First-principles data

Task: estimate the DFT-PBEsol result for CdB2ZrO6 [R-3].
Answer: CBM effective mass 0.60 m_0